DFT results

* monoclinic Al₂Ga₂InSb₄As [Cm]: SevenNet-l3i5 (machine-learned potential) ΔH_f -0.18 eV per atom
* trigonal Ga₂AlAs₃ [P3m1]: PBEsol volume per atom 23.0 A^3/atom
* rhombohedral Ga₃AlAsP₃ [R3m]: PET-MAD-S 1.6 (machine-learned potential) enthalpy of mixing ΔH_mix from the P4̄3m end members AlGa₃P₄ and AlGa₃As₄ 6.934 meV per atom
* rhombohedral Al₂Ga₃PAs₄ [R3m], S replacing As (S_As) (site 4 of 4), doped with 25% sulfur: r²SCAN+D4 calculated E_LUMO − E_HOMO 0.000 eV